Simulation summary

compound & space group & functional & result \\
\hline
CsLiFe2I8 & P-3 & r2SCAN+U+rVV10 & size of the spin moment per iron atom with spin-orbit interaction included 3.80 μ_B \\
PtIr₂Ni & I-4m2 & r2SCAN meta-GGA & size of the spin moment per nickel atom with spin-orbit interaction included 0.66 μ_B; size of the spin moment per iridium atom with spin-orbit interaction included 0.17 μ_B; net spin magnetisation including spin-orbit coupling 1.00 μB per formula unit \\
EuBaI₄ & C2/c & r2SCAN+rVV10 & size of the spin moment per europium atom with spin-orbit interaction included 6.90 μ_B; net spin magnetisation including spin-orbit coupling 6.98 μB per formula unit \\
Np₃UN₄ & I4/mmm & r2SCAN meta-GGA & size of the spin moment per uranium atom with spin-orbit interaction included 0.79 μ_B; size of the spin moment per neptunium atom with spin-orbit interaction included 2.58 μ_B \\
GdK₃At₆ & C2 & r2SCAN+rVV10 & size of the spin moment per gadolinium atom with spin-orbit interaction included 7.00 μ_B; net spin magnetisation including spin-orbit coupling 6.99 μB per formula unit \\
Cs2U2O5F2 & C2/m & r2SCAN+U & size of the spin moment per uranium atom with spin-orbit interaction included 0.75 μ_B \\
VPd14Pt & P4/mmm & r2SCAN meta-GGA & size of the spin moment per vanadium atom with spin-orbit interaction included 1.67 μ_B; size of the spin moment per palladium atom with spin-orbit interaction included 0.21 μ_B; size of the spin moment per platinum atom with spin-orbit interaction included 0.21 μ_B; net spin magnetisation including spin-orbit coupling 1.09 μB per formula unit \\
U2Co3Si & P63/mmc & r2SCAN meta-GGA & size of the spin moment per uranium atom with spin-orbit interaction included 0.77 μ_B; size of the spin moment per cobalt atom with spin-orbit interaction included 0.47 μ_B \\
AgReF6 & R-3 & r2SCAN meta-GGA & size of the spin moment per rhenium atom with spin-orbit interaction included 0.89 μ_B; net spin magnetisation including spin-orbit coupling 1.93 μB per formula unit \\
Cr₂TaB₆ & P6/mmm & r2SCAN meta-GGA & size of the spin moment per chromium atom with spin-orbit interaction included 2.15 μ_B \\
U₂AgK₂Se₆ & C2/m & r2SCAN+rVV10 & size of the spin moment per uranium atom with spin-orbit interaction included 1.54 μ_B; net spin magnetisation including spin-orbit coupling 2.83 μB per formula unit \\
LiTl2Pu3O12 & R-3m & r2SCAN meta-GGA & size of the spin moment per plutonium atom with spin-orbit interaction included 0.94 μ_B; net spin magnetisation including spin-orbit coupling 0.97 μB per formula unit \\